DFT results

r²SCAN+rVV10 predicts that a substrate-free HfO2 film 8 cation layers thick, cut parallel to the (112) plane of the tetragonal P42/nmc crystal (top and bottom surfaces each with 3 NH3 added per 36 Å², Miller indices of the 3.6 × 3.6 × 5.2 Å cell) (remark: not checked against measurements; the film left that phase as it relaxed, and what it became depends on the search) has a vertical distance from cation layer 1 to cation layer 2, counted from the surface and averaged over the upper and lower faces of 1.484 angstrom, a vertical distance from cation layer 2 to cation layer 3, counted from the surface and averaged over the upper and lower faces of 2.095 angstrom, a vertical distance from cation layer 3 to cation layer 4, counted from the surface and averaged over the upper and lower faces of 1.550 angstrom and a vertical distance from cation layer 4 to cation layer 5, counted from the surface and averaged over the upper and lower faces of 2.065 angstrom. r²SCAN+rVV10 predicts that a substrate-free ZrO2 film 2 cation layers thick, cut parallel to the (100) plane of the monoclinic P21/c crystal (adsorbate-free) (remark: not checked against measurements) has a vertical distance from cation layer 1 to cation layer 2, counted from the surface and averaged over the upper and lower faces of 2.117 angstrom. r²SCAN+rVV10 gives a suspended 6-cation-layer-thick TiO2 membrane cut parallel to the (112) plane of anatase (I41/amd) (double-sided H2O adsorption, 2 per side per 29 Å² cell) (remark: not checked against measurements) a vertical distance from cation layer 1 to cation layer 2, counted from the surface and averaged over the upper and lower faces of 2.306 angstrom, a vertical distance from cation layer 2 to cation layer 3, counted from the surface and averaged over the upper and lower faces of 2.325 angstrom and a vertical distance from cation layer 3 to cation layer 4, counted from the surface and averaged over the upper and lower faces of 2.321 angstrom. r²SCAN+rVV10 gives a freestanding corundum-type Al2O3 (α phase, R-3c) nanosheet with (11-20) faces and a thickness of 6 cation layers (top and bottom surfaces each with 5 H2O added per 36 Å², Miller indices of the 4.8 × 4.8 × 13.0 Å cell) (remark: not checked against measurements) a vertical distance from cation layer 1 to cation layer 2, counted from the surface and averaged over the upper and lower faces of 2.385 angstrom, a vertical distance from cation layer 2 to cation layer 3, counted from the surface and averaged over the upper and lower faces of 2.370 angstrom and a vertical distance from cation layer 3 to cation layer 4, counted from the surface and averaged over the upper and lower faces of 2.372 angstrom.